1. monoclinic Na₂CaZn₂O₄ in No. 12, neutral vacant O site (Va_O) (next to 1 Zn), supercell size: 27 atoms, reference: pure elements: r²SCAN formation enthalpy 4.6 eV
2. tetragonal MgAg₂GeTe₄ in No. 121, neutral Mg-on-Ge antisite (Mg_Ge), supercell size: 32 atoms, reference: pure elements: r²SCAN formation enthalpy -0.9 eV
3. In2GaTe2Se in I4mm, neutral Ga vacancy, 30-atom cell, from the pure elements: r2SCAN+D3(BJ) (remark: doubtful: it includes the strain energy of another functional's geometry) formation enthalpy 0.0 eV
4. K2FeO6I in Fm-3m, neutral O vacancy, 40-atom cell, from the pure elements: r2SCAN+rVV10 (remark: not the ground state) formation enthalpy 1.6 eV
5. orthorhombic W₂S₃Se in No. 44, neutral H interstitial (Hᵢ), supercell size: 24 atoms, reference: pure elements: r2SCAN+D3(BJ) formation enthalpy 1.5 eV
6. monoclinic W₄Mo₂C₃ in No. 8, neutral vacant W site (Va_W) (site 1 of 3), supercell size: 27 atoms, reference: pure elements: MS-PBEl (remark: doubtful: it includes the strain energy of another functional's geometry) formation enthalpy 1.7 eV
7. monoclinic YGaO₃ in No. 15, neutral vacant O site (Va_O) (site 1 of 3), supercell size: 40 atoms, reference: pure elements: r2SCAN+D3(BJ) formation enthalpy 5.4 eV
8. monoclinic In₂Ga₂SnO₈ in No. 12, neutral Sn-on-Ga antisite (Sn_Ga), supercell size: 39 atoms, reference: pure elements: MACE-MPA-0 (machine-learned potential) (remark: doubtful: it relaxed to a cell whose proportions differ from the given one's by over 8%) formation enthalpy 0.2 eV
9. ScZrSnC in P-3m1, neutral Sn vacancy, 32-atom cell, from the pure elements: SOGGA (remark: doubtful: it includes the strain energy of another functional's geometry) formation enthalpy 2.6 eV
10. monoclinic CoAgCu in No. 12, neutral Cu-on-Co antisite (Cu_Co), supercell size: 36 atoms, reference: pure elements: BEEF-vdW (remark: doubtful: it includes the strain energy of another functional's geometry) formation enthalpy -0.1 eV
11. triclinic SiGe₃N₄O₂ in No. 1, neutral vacant O site (Va_O) (next to 2 Ge), supercell size: 30 atoms, reference: pure elements: HSE (remark: doubtful: it includes the strain energy of another functional's geometry) formation enthalpy 3.5 eV
12. Nb2Ru3Ni3Al4 in P1, neutral Ni-on-Ru antisite (site 2 of 3), 36-atom cell, from the pure elements: r²SCAN formation enthalpy 0.7 eV
13. Cs2SnZn2Te4 in P-1, neutral Cs vacancy, 27-atom cell, from the pure elements: PET-OMAD-S (machine-learned potential) formation enthalpy 2.1 eV
14. tetragonal Nb₂VSi₂ in No. 127, neutral vacant Nb site (Va_Nb), supercell size: 30 atoms, reference: pure elements: optB88-vdW (remark: doubtful: it includes the strain energy of another functional's geometry) formation enthalpy 2.2 eV
15. tetragonal ZrPd₃ in No. 139, neutral Pd-on-Zr antisite (Pd_Zr), supercell size: 32 atoms, chemical potential limit: Zr-rich: MACE-MPA-0 (machine-learned potential) formation enthalpy 3.6 eV
16. tetragonal Y₂ScGa₉ in No. 123, neutral vacant Y site (Va_Y), supercell size: 48 atoms, reference: pure elements: MACE-MPA-0 (machine-learned potential) formation enthalpy 2.7 eV